crystal	space group	system	theory	density of states within about 0.4 eV of the Fermi level [states/eV per atom]
monoclinic Hf₂TiN₂	C2/m, no. 12	O on the N site (next to 5 Hf and 1 Ti), 1 in 12	optPBE-vdW	0.471